First-principles data

Lu6 O12 Ta1 (space group R3̄)
functional: MACE-MPA-0 (machine-learned potential)
Voigt–Reuss–Hill shear modulus: 69.41 GPa
Young's modulus (Voigt–Reuss–Hill average): 181.3 GPa
C11: 242.8 GPa
C12: 114.5 GPa
C13: 99.91 GPa
C33: 288.6 GPa